When Ir_Al in sapphire (aluminum(III) oxide) (charge -1, spin 1/2, about C1 symmetry, nucleus: O with 3 Al at 1.82 to 2.01 Å and 1 Ir at 2.08 Å, 2.08 Å from the atom with the most spin) is calculated with HSE06 hybrid DFT, the principal ¹⁷O hyperfine value (smallest in size) is -7.52 MHz, the principal ¹⁷O hyperfine value (middle in size) is -7.54 MHz, the principal ¹⁷O hyperfine value (largest in size) is -13.1 MHz and the core-polarization part of the isotropic ¹⁷O hyperfine coupling is 0.61 MHz.
When the (Ge_Si + K_i) complex in α-quartz silicon(IV) oxide (charge 0, spin 1/2, about C1 symmetry, nucleus: O with 1 Si at 1.60 Å, 1 Ge at 1.86 Å and 1 K at 2.46 Å, 1.86 Å from the atom with the most spin) is calculated with HSE06 hybrid DFT (remark: this charge is never the stable one), the principal ¹⁷O hyperfine value (smallest in size) is -45.4 MHz, the principal ¹⁷O hyperfine value (middle in size) is -45.5 MHz, the principal ¹⁷O hyperfine value (largest in size) is -65.7 MHz and the core-polarization part of the isotropic ¹⁷O hyperfine coupling is 4.39 MHz.
When the (Ga_Hf + Ta_Hf) complex in HfZrO4 (hafnium zirconate) in Pc, #7 (polar orthorhombic phase, Hf and Zr in alternate (001) planes, charge +1, spin 1/2, about C1 symmetry, nucleus: O with 1 Hf at 2.03 Å, 1 Ga at 2.04 Å and 1 Zr at 2.16 Å, 2.53 Å from the atom with the most spin) is calculated with HSE06 hybrid DFT (remark: a lower, rearranged state exists), the principal ¹⁷O hyperfine value (smallest in size) is -0.90 MHz, the principal ¹⁷O hyperfine value (middle in size) is -1.24 MHz, the principal ¹⁷O hyperfine value (largest in size) is -50.8 MHz and the core-polarization part of the isotropic ¹⁷O hyperfine coupling is 13.9 MHz.
We ran HSE06 hybrid DFT on Al_Ge in alpha-quartz germanium(IV) oxide (charge +1, spin 1, about C2 symmetry, nucleus: O with 1 Al at 1.84 Å and 1 Ge at 1.86 Å, with the most spin, mean of 2 alike) and found that its principal ¹⁷O hyperfine value (smallest in size) is 38.3 MHz, its principal ¹⁷O hyperfine value (middle in size) is 40.3 MHz, its principal ¹⁷O hyperfine value (largest in size) is -154 MHz and its core-polarization part of the isotropic ¹⁷O hyperfine coupling is 54.5 MHz.
When Pd_Zn in B4 zinc monoxide (charge +2, spin 1, about C3v symmetry, nucleus: O with 3 Zn at 2.00 to 2.01 Å and 1 Pd at 2.01 Å, 2.01 Å from the atom with the most spin) is calculated with HSE06 hybrid DFT, the principal ¹⁷O hyperfine value (smallest in size) is -2.27 MHz, the principal ¹⁷O hyperfine value (middle in size) is -2.27 MHz, the principal ¹⁷O hyperfine value (largest in size) is 2.93 MHz and the core-polarization part of the isotropic ¹⁷O hyperfine coupling is -1.38 MHz.
We ran HSE06 hybrid DFT on the (Al_Y + N_O) complex in cubic yttrium sesquioxide in Ia-3, #206 (charge +2, spin 1/2, on the Y site with 6 O at a mean 2.28 Å, about C1 symmetry, nucleus: O with 1 Al at 1.81 Å and 3 Y at 2.30 to 2.45 Å, 2.73 Å from the atom with the most spin) and found that its principal ¹⁷O hyperfine value (smallest in size) is -1.56 MHz, its principal ¹⁷O hyperfine value (middle in size) is -1.80 MHz, its principal ¹⁷O hyperfine value (largest in size) is -8.60 MHz and its core-polarization part of the isotropic ¹⁷O hyperfine coupling is 1.67 MHz.
We ran HSE06 hybrid DFT on In on Hf's site next to Zr on Hf's site in monoclinic HfO2 in P21/c (charge +1, spin 1, about C1 symmetry, nucleus: O with 1 Zr at 2.04 Å and 2 Hf at 2.08 to 2.16 Å, 2.67 Å from the atom with the most spin) and found that its principal ¹⁷O hyperfine value (smallest in size) is 0.33 MHz, its principal ¹⁷O hyperfine value (middle in size) is 0.60 MHz, its principal ¹⁷O hyperfine value (largest in size) is -20.2 MHz and its core-polarization part of the isotropic ¹⁷O hyperfine coupling is 5.80 MHz.
We ran HSE06 hybrid DFT on Au_Ti in antiferrodistortive strontium titanium trioxide (charge 0, spin 1/2, about C1 symmetry, nucleus: O with 1 Ti at 1.83 Å, 1 Au at 2.15 Å and 3 Sr at 2.56 to 2.80 Å, 2.15 Å from the atom with the most spin) (remark: this charge is never the stable one; some of the distortion may be the host's own) and found that its principal ¹⁷O hyperfine value (smallest in size) is -87.5 MHz, its principal ¹⁷O hyperfine value (middle in size) is -87.7 MHz, its principal ¹⁷O hyperfine value (largest in size) is -171 MHz and its core-polarization part of the isotropic ¹⁷O hyperfine coupling is 23.2 MHz.